single ruthenium adatom on copper (111) subjected to 1.5% in-plane biaxial compression; RPBE (remark: not checked against measurements); ΔE$_{hop}$, easy direction 0.021 eV
a single Mo adatom on W(110) with Zr in a quarter of its top layer; PBEsol (remark: not checked against measurements; the added element's arrangement is assumed); ΔE$_{hop}$, easy direction 2.160 eV
single In atom adsorbed on Co(0001); RPBE (remark: the same calculation in r2SCAN+rVV10 missed its lab check on barriers); ΔE$_{hop}$, easy direction 0.026 eV
single Cu atom adsorbed on Si(111) with a monolayer of Cl (one atop each top-layer Si atom); PBEsol (remark: the same calculation in r2SCAN+rVV10 missed its lab check on barriers); ΔE$_{hop}$, easy direction 0.094 eV
single Mo adatom on the Ta(110) surface whose outermost layer is one-quarter Bi; RPBE (remark: not checked against measurements; the search for paths was incomplete; a lower route may have been missed; the adatom is metastable, as it's lower once it enters or rearranges the surface; it may sink or react before it hops; the adatom is partly embedded, or the surface buckles under it; the added element's arrangement is assumed); ΔE$_{hop}$, easy direction 0.899 eV; activation energy for adatom exchange with a surface atom 0.147 eV
single Co adatom on the Ru(0001) surface whose outermost layer is one-quarter In; RPBE (remark: not checked against measurements; the added element's arrangement is assumed); ΔE$_{hop}$, easy direction 0.959 eV; activation energy for adatom exchange with a surface atom 1.460 eV
Mo monomer on Mo(110); PBEsol (remark: the same calculation in r2SCAN+rVV10 missed its lab check on barriers); ΔE$_{hop}$, easy direction 0.595 eV
single C adatom on clean tetragonal W$_2$N(001) (β-Mo$_2$N structure); RPBE (remark: the same calculation in r2SCAN+rVV10 missed its lab check on barriers; the adatom is metastable, as it's lower once it enters or rearranges the surface; the surface is metastable, as it has a lower form); ΔE$_{hop}$, easy direction 1.124 eV
isolated Bi atom on a single MoS$_2$ layer; r²SCAN+rVV10 (remark: this method missed its lab check on barriers); ΔE$_{hop}$, easy direction 0.024 eV
a single Mn adatom on bare TiN(100); r²SCAN+rVV10 (remark: this method missed its lab check on barriers); ΔE$_{hop}$, easy direction 0.265 eV
single Mo atom adsorbed on Ag(110); r²SCAN+rVV10 (remark: this method missed its lab check on barriers; the adatom is metastable, as it's lower once it enters or rearranges the surface); ΔE$_{hop}$, easy direction 0.205 eV; adatom migration barrier for hopping in the second most favorable direction 1.068 eV; activation energy for adatom exchange with a surface atom 0.205 eV
single Mo atom adsorbed on Pt(111); r²SCAN+rVV10 (remark: this method missed its lab check on barriers; the program warned about an electronic state); ΔE$_{hop}$, easy direction 0.416 eV